Simulation summary

Formula	Space group	System	Method	Remark	Result	measured
Pt2Co2SiGe3	No. 6	-	MACE-MPA-0 (machine-learned potential)	-	volume 14.6 Å³/atom	-
HfMoN2	No. 187	-	PET-MAD-S 1.6 (machine-learned potential)	-	elastic constant C44 150.4 GPa; Poisson's ratio (Hill average) 0.230; longitudinal speed of sound in a polycrystal 6.131 km/s; transverse speed of sound in a polycrystal 3.629 km/s; elastic Debye temperature 544.8 K	-
hafnium(IV) silicate (HfSiO4)	No. 141	-	PW91	-	energy of formation -3.27 eV/atom	formation enthalpy -2050.6 kJ/mol, or -3.5422 eV/atom (hafnon (zircon structure), 298 K, drop solution calorimetry)
Fe2Pt	No. 155	-	optB86b-vdW	-	net moment 1.87 μB/atom	-
PbHgS2	No. 187	-	optB86b-vdW	doubtful: it includes the strain energy of another functional's geometry	energy of formation -0.16 eV/atom	-
GaGe2SbS5	-	isolated sheet, lattice parameters set to ScGe2SbS5 values	DFT (PBEsol)	doubtful	electron affinity 4.73 eV	-
LiMgPdSn-type RuFeCoSi	-	-	DFT (PBEsol)	doubtful	density of states within about 0.2 eV of the Fermi level 0.516 states/eV per atom; spin polarisation near the Fermi level -37.02 %	-
WMoSe3Te	No. 156	-	DFT-LDA	doubtful: it includes the strain energy of another functional's geometry	energy of formation -0.46 eV/atom	-
Zr2SiGe	C2/m	-	r2SCAN meta-GGA	-	mean distance from the Zr site to its 12 nearest neighbours 3.036 Å	-
cubic lead(II) titanate	-	-	DFT (PBE)	-	lattice constant a 3.964 Å; density 8.080 g/cm³; mean distance to the nearest neighbour 2.146 Å	a = 3.97 Å (cubic); PbTiO3 (P4mm): density 7.9 g/cm³ (single crystal)
In4SbAs3	P-43m	+1% biaxial strain in the (001) plane	MACE-MPA-0 (machine-learned potential)	-	volume 31.5 Å³/atom	-
Ba3Sn2Te7	No. 139	at a pressure of 0.5 GPa	r2SCAN meta-GGA	-	volume 37.6 Å³/atom	-